{"compound": "tetragonal yttrium dicarbide", "space_group": "I4/mmm", "system": "ε_biax = -1% in the (001) plane", "method": "HISS", "DOS within ~0.2 eV of EF [states/eV per atom]": 0.213, "⟨vF⟩ [10⁵ m/s]": 10.91, "total energy per atom referenced to zero strain [meV atom⁻¹]": 2.434, "direction-averaged in-plane stress σip (positive for tension) [GPa]": -2.850}
{"compound": "tricopper silicide", "space_group": "Pm-3m", "system": "using the Ni3Si cell parameters", "method": "vdW-DF-cx", "DOS within ~0.2 eV of EF [states/eV per atom]": 0.250, "⟨vF⟩ [10⁵ m/s]": 10.26}